Simulation summary

r2SCAN run on Ag₅Se₆Sr₂Y [C2/m] finished: crystallographic density D_x = 6.14 g/cc, energy above the convex hull of competing phases = 6 meV atom⁻¹, cohesion energy = 3.80 eV atom⁻¹
PBEsol run on AgIn₅La [P4/mmm] finished: crystallographic density D_x = 7.81 g/cc, energy above the convex hull of competing phases = 8 meV atom⁻¹, density of states at the Fermi level = 0.46 per eV per atom